BaNb4O12Sr [No. 10], +2.4% isotropic strain within the (100) plane
functional: DFT (PBEsol)
remark: doubtful
harmonic mean of the directional hole effective masses: 1.720 m0

OsTa3 [No. 223], [110] axis strained uniaxially by -0.75%
functional: DFT (PBEsol)
DOS within ~0.2 eV of E_F: 0.578 states/eV per atom
E_strained − E_unstrained: 0.804 meV per atom
σ (uniaxial, tension positive): -2.014 GPa

Co2IrSi2 [No. 156]
functional: DFT (PBEsol)
V/N: 13 A^3/atom

AuCu2In [No. 123]
functional: DFT (PBEsol)
Debye temperature Θ_D from the average sound velocity: 239.2 K

Se8Ta3W [No. 166]
functional: r2SCAN+rVV10
DOS within ~0.4 eV of E_F: 0.487 states/eV per atom

MnNiPt6Re [No. 42]
functional: PET-OMat-S (machine-learned potential)
isotropic shear modulus μ (Hill approximation): 92.72 GPa
Young's modulus (Voigt–Reuss–Hill average): 244.2 GPa
Hill-averaged Poisson ratio: 0.317
longitudinal acoustic velocity (polycrystalline average): 4.306 km s⁻¹
isotropic aggregate V_S: 2.230 km s⁻¹
Debye temperature Θ_D from the average sound velocity: 304.4 K

C6H14Cl4CoP2 [P21/c]
functional: B1WC
maximum spin magnetic moment on a single atom: 2.559 μ_B

Al6AsNP4 [No. 156], at 6 GPa
functional: DFT (PBEsol)
energy at which optical absorption first reaches 10 per micrometre: 3.305 eV
reflectance (589 nm): 28.58 %
n at 589 nm: 3.291
extinction coefficient κ (λ = 589 nm): 0.133
n at 193 nm: 1.612
extinction coefficient κ (λ = 193 nm): 2.777

Cd2Mg3S3Se2 [No. 44]
functional: r2SCAN meta-GGA
V/N: 25 A^3/atom

AlKTe2 [No. 66]
functional: SevenNet-l3i5+D3(BJ) (machine-learned potential)
V/N: 34 A^3/atom

Cu3Sb [P63/mmc]
functional: DFT (PBEsol)
DOS within ~0.2 eV of E_F: 0.251 states/eV per atom

CoPd2Si4Ti2 [No. 164], [11-20] axis strained uniaxially by +1.6%
functional: DFT (PBEsol)
V/N: 15 A^3/atom

C6H9N3Te2 [P21]
functional: HSE06+D3
theoretical direct gap E_g,dir: 2.231 eV

Te8W5 [No. 12], uniaxial strain ∥ [001]: +1.5%, transverse dimensions constant
functional: PET-OMat-S (machine-learned potential)
E_strained − E_unstrained: 2.000 meV per atom
σ (uniaxial, tension positive): 1.737 GPa

Mg2Zn4SeTe5 [P3m1], on the lattice of Cd2Zn4SeTe5
functional: DFT (PBEsol)
incompressibility: 45 GPa

As2CdFr2Zn [No. 187]
functional: r2SCAN meta-GGA
V/N: 34 A^3/atom